| Crystal | Symmetry | Case | Theory | Remark | Result |
|---|---|---|---|---|---|
| tetragonal SrTiO3 | I4/mcm, No. 140 | titanium-site rhenium (Re_Ti), spin magnetic moments of 2 and 3 μB in charge states +1 and 0, respectively | HSE06 | depends on the cell's size; may include a distortion of the host itself; such values missed their lab check | Franck–Condon relaxation energy in charge state +1 after a vertical transition from charge state 0 0.91 eV; Huang-Rhys parameter for charge state +1, from the relaxed geometry of charge state 0 16; effective harmonic phonon energy of the q = +1 potential energy curve in the +1/0 configuration coordinate diagram 49 meV; Franck–Condon relaxation energy in charge state 0 after a vertical transition from charge state +1 0.87 eV; Huang-Rhys parameter for charge state 0, from the relaxed geometry of charge state +1 15; effective harmonic phonon energy of the q = 0 potential energy curve in the +1/0 configuration coordinate diagram 49 meV |
| TS(PtCl2(CO) + HF → PtHCl2F(CO), gas-phase oxidative addition) | - | S = 0 pathway | ωB97X-D3(BJ) | - | absolute frequency of the imaginary mode 1085 cm⁻¹; net charge of the first reactant fragment from Hirshfeld population analysis 0.10 e |
| hydroxylated α-cristobalite SiO2(101) (single silanols, 4.9 OH/nm²) | - | band of the bend of CH bonded to two C and Hf (the 6th highest in wavenumber of 6 such; 6 modes per cell) at the reacting site after the step O-H* + HfCp2Me2 → O-Hf(C5H5)2Me* + CH4, computational cell 1.6 nm² in area | rev-vdW-DF2 | not checked against measurements; the product may have lower forms | IIR per cell (E ⊥ surface) 52 km/mol |
| 2H-WSe2 (P63/mmc) with Sb on 2.08% of the Se sites (6.7×10²⁰ cm⁻³) | - | bulk layered crystal, periodic array of neutral dopants, at the undoped r2SCAN+rVV10 lattice, site symmetry 3m | r2SCAN+rVV10 | not checked against measurements | average bond length around Sb 2.737 Å; displacement of the Sb atom from its ideal lattice site 0.27 Å; average first-shell distance around the replaced atom in the undoped lattice 2.533 Å |
| w-Al0.67Sc0.33N(0001) capacitor (Pt(111) electrodes, shorted, V = 0) | - | 8 cation planes, ordered alloy with zigzag chains of the minority cation, fcc Pt strained to the film, abrupt single-domain model, first metal plane of the top electrode replaced by Nb, polarization pointing toward the top interface | r2SCAN+rVV10 | not checked against measurements; an electrode reconstructed | normal component of the electric field within the film (negative if directed against the polarisation) -0.9 MV/cm |
| amorphous In-Ga-Zn oxide (In:Ga:Zn = 3:1:1) | - | Ga atom (bonded to 4 O; 3.31 Å from the defect) at an O vacancy holding two H (charge +2; as one H on metal and a hydroxyl; the missing O was bonded to 2 In and 1 Ga; nearest metals Ga at 1.7 Å, In at 2.3 Å, In at 2.9 Å, In at 3.3 Å and Zn at 3.4 Å) | r2SCAN | not checked against measurements; a learned potential made the glass; includes a lasting rearrangement of the glass; without the cell's charged background, about 0.2 eV higher per unit of positive charge; with the core hole its sign may differ | initial-state gallium 1s core-electron binding energy minus its mean value in the film without defects 0.10 eV; initial-state Ga 1s core-level binding energy shift relative to the same atom in the defect-free structure 0.13 eV |
| adsorbate-free rutile SnO2(110) | - | band of the Sn-O stretch of O bonded to Mo and two Sn (3 modes per cell) at the reacting site after the step MoO2Cl2 → MoO2Cl* + Cl*, computational cell 1.3 nm² in area | r2SCAN+rVV10 | such values missed their lab check in r2SCAN+rVV10; the product may have lower forms; less sure, as it couples to atoms that were held | intensity-weighted harmonic frequency ΣI_iω_i/ΣI_i 485 cm⁻¹ |
| InAs (F-43m) with Hg on 1.56% of the In sites (2.8×10²⁰ cm⁻³) | - | periodic array of neutral dopants, at the undoped r2SCAN+rVV10 lattice, no spin-orbit coupling | TASK on r2SCAN geometries | not checked against measurements | depth of the Fermi level below the VBM 0.114 eV; E_CBM − EF 0.711 eV |
| Mg diffusion along the coincidence interface of Ru(0001) with Ti-terminated TiN(111) | - | matched at 16:13 surface cells, rotated by 13.9°, TiN strained by 0.3% and 0.3% | RPBE | the same calculation in r2SCAN missed its lab check; an idealized interface | substitutional Mg energy relative to the most stable Mg site there 0.00 eV; excess energy of the Mg_Ru–V_Ru defect complex over the most favorable Mg state there 1.46 eV |
| Bi_4 on unpassivated Ge(100) p(2×2) (buckled-dimer reconstruction) | - | minimum-energy configuration found, non-reacted with the surface | HSE06+D3(BJ)//r2SCAN+rVV10 | the same calculation in r2SCAN+rVV10 missed its lab check | average binding energy per atom of the supported cluster, free-atom reference (positive = bound) 3.16 eV; energy cost of dividing into two surface-bound clusters with 2 and 2 atoms 0.08 eV |
| 1L WSe2 covered by amorphous HfO2 | - | W atom (bonded to 5 Se at 2.47 to 2.55 Å; 2.6 Å from the defect's centre; 3.0 Å into the monolayer WSe2 from the other interface) at a Se vacancy (charge -2; 1.6 Å into the monolayer WSe2 from the interface) in a stack | r2SCAN ΔSCF on HSE06+D3(BJ) geometries | atoms' shifts narrowly missed their lab check; one small model of the interface | W 4f chemical shift relative to the same atom in the absence of the defect -1.32 eV |
| aqueous [Ce(C6H4O2)2(H2O)4]⁻ | - | dodecahedral, doublet, ligand bound by 4 phenolic O; ligand, in any protonation state: catecholate | B3LYP-D4/C-PCM with 12 explicit outer waters | - | average cerium–phenolic O bond length 2.458 Å; average Ce–OH₂ bond length 2.700 Å; number of solute–outer water hydrogen bonds with the solute as donor 7; number of hydrogen bonds donated to the solute by outer-shell water molecules 10 |
| hcp Ru (21-31) twin boundary, Pd segregant | - | substitutional at the most open Ru site, one solute per 0.93 nm² | r2SCAN | this method missed its lab check | E_seg relative to a substitutional site in bulk Ru (negative if bound) -0.44 eV |
| CH3OH adsorbed on the Mo(110) surface precovered with 12.5 × 10^14 CO/cm² | - | slab area 1.12 × 10⁻¹⁴ cm² per cell | rev-vdW-DF2 | this method missed its lab check on clean surfaces | adsorption energy, with more negative values meaning stronger binding -0.50 eV; change in E_ads with respect to the pristine surface (positive = less strongly bound) 0.34 eV |
| 4H-SiC | P63mc, No. 186 | pair made of the carbon self-interstitial and silicon-site aluminum (C_i–Al_Si), 4H polytype, -1 charge state, Si site with 4 C neighbors at 1.88–1.89 Å and C site with 4 Si neighbors at 1.88–1.90 Å | r2SCAN | such values missed their lab check | C 1s initial-state CLS (binding-energy scale, perfect-crystal reference) of one atom at a distance of 1.1 Å from the defect centre -0.40 eV; C 1s initial-state CLS (binding-energy scale, perfect-crystal reference) of one atom at a distance of 1.4 Å from the defect centre -0.36 eV; C 1s initial-state CLS (binding-energy scale, perfect-crystal reference) of one atom at a distance of 2.2 Å from the defect centre -0.86 eV; C 1s initial-state CLS (binding-energy scale, perfect-crystal reference) of one atom at a distance of 2.5 Å from the defect centre -0.80 eV; C 1s initial-state CLS (binding-energy scale, perfect-crystal reference) of one atom at a distance of 2.6 Å from the defect centre -0.88 eV; C 1s initial-state CLS (binding-energy scale, perfect-crystal reference) of one atom at a distance of 2.9 Å from the defect centre -0.57 eV |
| bare Ti(0001) | - | ordered monolayer of the amine C6H7N (R-NH2 → RNH2*, R = phenyl), 3.37 molecules per nm², 1 per cell | rev-vdW-DF2 | not checked against measurements; r2SCAN+rVV10's magnetism here may be an artefact; a ring has leant over, and binds through its carbons; without spin, though the layer may be magnetic | reaction energy per molecule relative to the uncoated surface and gas-phase molecules (negative = favorable) -3.16 eV; reaction energy per unit area relative to the uncoated surface and gas-phase molecules (negative = favorable) -10.6 eV/nm² |
| amorphous InGaZnO4 network | - | one N2 molecule, at the bottleneck of one simulation cell, centered 1.98 Å from the nearest atom of the unperturbed glass, shortest guest–host contact N···O 1.60 Å | rev-vdW-DF2 on r2SCAN+rVV10 geometries | not checked against measurements; a learned potential made the glass; bonds of the glass change; the gas reacts beyond the saddle; the gas is partly an ion, which semilocal DFT favours; a lower path may be missing | permeation energy barrier ΔE_perm (top of the easiest pathway through the glass, with the free gas as zero) 3.44 eV; migration energy Em (deepest site to the peak of the lowest-barrier path across the glass) 2.03 eV |
| aqueous-phase rupture of the Si–O linkage by HF in gallium silicate modeled as the cluster SiF3-OGa(OH)2(H2O) | - | extra explicit waters: 3, etchant: 1 M, mechanism: associative, path: alternative to the lowest found | ωB97M-V/SMD//B3LYP-D4 | this method missed its lab check; the metal has fewer neighbors than in many solids, so may react far more easily than its film; the metal may hold too few waters; forms with a further bridge, which can be much lower, were left out | overall free-energy barrier ΔG‡ (25 °C, largest climb from the reactants or any earlier minimum) 37.8 kJ/mol |
| fluorinated anatase TiO2(101) surface holding 5.2 bridging and 5.2 terminal F per nm² | - | surface Ti atom (bonded to 2 F and 4 O, and to N of the adsorbate; 1.3 Å below the adsorbate-free surface's top heavy atom) beside intact adsorbed pyridine, adsorbed at an areal density of 0.86/nm² | HSE06 ΔSCF on r2SCAN+rVV10 geometries | its lab check passed, but had no case like this; its calibration, in a metal, may not carry over; less sure, as electrons probably drifted into a level that the hole pulls down; less sure for a transition metal in a compound | Ti 2p3/2 binding energy (referenced to the vacuum level of the adsorbate-free surface, calibrated to one measured line) 466.09 eV |
| SiH3SiHSiH3 adsorbed on Si-terminated CoSi2(111) precovered with 0.7 iPr-dad per nm² | - | 1.49 nm² cell, iPr-dad: 1,4-diisopropyl-1,4-diazabutadiene | RPBE//rev-vdW-DF2 | the same calculation in rev-vdW-DF2 missed its lab check on clean surfaces; a pose with a barely broken bond is lower; an adsorbed state may be short-lived; a bond is so stretched that an adsorbate may be little more than its pieces; the clean surface was searched harder than the layer; the clean surface's cell may differ in width | change in E_ads with respect to the pristine surface (positive = less strongly bound) 0.42 eV |
| magnesium oxide (MgO) | - | pair made of hydrogen in an interstitial position and magnesium-site titanium (H_i–Ti_Mg), most stable geometry for each charge state | DD-r2SCAN | not checked against measurements | acceptor ionization energy (0/-) 6.64 eV; pressure coefficient of the energy separation from the VBM up to the (0/-1) level 30 meV/GPa; pressure coefficient of the depth of the (0/-1) charge transition level below the conduction band edge 34 meV/GPa |
| ordered Hf0.5Zr0.5O2 | Pc, No. 7 | pair made of hafnium-site tungsten and hafnium-site silicon (W_Hf–Si_Hf), polar orthorhombic phase, Hf and Zr in alternate (001) planes, charge 0, spin 1, about C1 symmetry, nucleus: O with 1 W at 1.97 Å and 2 Zr at 2.01 to 2.11 Å, 1.97 Å from the atom with the most spin | r2SCAN on HSE06 geometries | - | e²qQ/h for ¹⁷O -2.40 MHz; integrated spin magnetization in the atom's Voronoi volume 0.071 electrons |
| otherwise H-passivated Ge(001)-2×1 surface | - | reaction SiCl4(g) → SiCl3* + Cl* (dissociative adsorption; SiCl3 goes to the Ge atom and Cl to the Sn atom) at neighbouring atoms of two dimers in one row (bare Ge and bare Sn), slab model with a 2.56 nm² lateral cell | transition-state theory on RPBE//r2SCAN+rVV10 | r2SCAN+rVV10 missed its lab check on barriers; a lower path may exist | lg(r/s⁻¹) per free surface site, gas → TS, 1 Torr, 300 °C -6.8; lg(r/s⁻¹) per free surface site, gas → TS, 1 Torr, 400 °C -5.6; lg(r/s⁻¹) per free surface site, gas → TS, 1 Torr, 500 °C -4.6 |
| (0001)-oriented β-Si3N4 with surface concentrations of 6.0 × 10¹⁴ OH/cm² and 6.0 × 10¹⁴ NH/cm² | - | surface O atom (bonded to Si; accepting 3 H bonds from N; level with the adsorbate-free surface's top heavy atom) beside reacted Ta(NMe2)5 (turned into C10H31N5Ta (with H from the slab, with no bond to the surface)), adsorbed at an areal density of 0.67/nm² | PBEsol ΔSCF on r2SCAN+rVV10 geometries | its lab check passed, but had no case like this; the surface is metastable, as it has a lower form; other products may be lower | O 1s binding energy (referenced to the vacuum level of the adsorbate-free surface, calibrated to one measured line) 535.16 eV |
| the reaction WCl5* + Si(CH3)3* → WCl4* + SiCl(CH3)3* on W(110) | - | - | RPBE//rev-vdW-DF2 | this method puts whole depositions too far uphill | reaction energy for separately adsorbed reactants and products 0.20 eV |
| Si0.5Ge0.5(100)-p(2×2) buckled-dimer surface, no adsorbates | - | etch step PF3(g) → F (on 1 Si) + PF2 (on 1 Ge) (PF3 breaking its P-F bond), simulation box with 1.22 nm² in-plane area | RPBE//r2SCAN+rVV10 | not checked against measurements; a higher saddle may lie on the way; one random arrangement of the alloy | activation energy from the adsorbed state 0.65 eV; energy of the transition state with respect to the infinitely separated reactants 0.46 eV; energy barrier for the reverse reaction 1.35 eV |
| TiB2 | P6/mmm | Y migration by the vacancy mechanism, on Ti's site, paired with a vacancy of Ti | PBEsol on r2SCAN geometries | not checked against measurements; activation energies built on it missed their lab check | migration barrier within the (001) plane 5.97 eV; Em (3D), upper bound 10.70 eV; maximum saddle-point energy of the dopant-moving jumps, with the lowest dopant–vacancy pair as zero 4.66 eV |
| aluminum nitride (AlN) | - | aluminum-site molybdenum (Mo_Al), spin magnetic moments of 2 and 1 μB in charge states +1 and 0, respectively | r2SCAN | the spin is unsure; this method missed its lab check | E(+/0) - E_VBM 3.32 eV; donor ionization energy (+/0) 1.59 eV |
| gallium arsenide (GaAs) | - | pair made of the arsenic vacancy and arsenic-site selenium (V_As–Se_As), total magnetic moment 1 μB for q = -1 and 0 μB for q = -2, metastable configuration at q = -1 | DD-r2SCAN + one-dimensional multiphonon theory with HSE06 coupling | one charge is never the lowest (negative U); the same atoms are lower as another defect; it has rearranged away from the named sites; from an extrapolated curve; other routes probably dominate; such values missed their lab check badly, and real capture can be far faster | direct non-radiative multiphonon capture cross-section for holes at 300 K, defect initially in charge state -2 1.7e-21 cm² |
| amorphous 2:3:1 indium-gallium-zinc oxide | - | Ga atom (bonded to 4 O; to 5 O without the defect; 2.06 Å from the defect) at an O vacancy holding one H (charge +1; as H on metal; the missing O was bonded to 1 In, 1 Ga and 2 Zn; nearest metals Zn at 1.9 Å, Zn at 2.0 Å, Ga at 2.1 Å, In at 2.4 Å and In at 3.3 Å) | r2SCAN | such values missed their lab check; a learned potential made the glass | ⁷¹Ga quadrupole coupling constant (C_Q) 45.3 MHz; EFG asymmetry parameter η 0.18 |
| adsorbate-free monoclinic HfO2(-111) surface | - | ordered monolayer of the phosphonic acid C6H2F5O3P (R-PO(OH)2 → RPO3H* + H*, R = pentafluorophenyl, H* on a surface anion) | r2SCAN+rVV10 on rev-vdW-DF2 geometries | not checked against measurements; a small difference, which magnifies errors; at one density or more, protons moved, so the layer isn't quite the equation's product | energy change per molecule added on taking the packing density from 2.29 to 3.44 per nm² (negative if energy is released) -2.8 eV |
| amorphous In-Ga-Zn oxide (In:Ga:Zn = 4:1:1) | - | In atom (bonded to 6 O; 3.95 Å from the defect) at interstitial H (charge +1; as a hydroxyl; nearest metals Zn at 2.5 Å, In at 2.6 Å, In at 2.6 Å, In at 3.3 Å and Zn at 3.4 Å) | LAK on r2SCAN geometries | such values missed their lab check, which had only other elements; a learned potential made the glass; the sign means little, as η is near 1 | ¹¹⁵In quadrupolar coupling constant C_Q -148 MHz |